Calculated properties

Compound, Space group, System, Functional, Result
C15 Pt2Ca, -, lattice parameters set to CaRh2 values, r2SCAN meta-GGA, minimum optical phonon frequency ω_min at the Γ point (imaginary modes negative) 70.09 cm⁻¹
Ca5Te4Se, C2/m, -, DFT (PBEsol), hole effective mass mh* harmonically averaged over directions 0.333 mₑ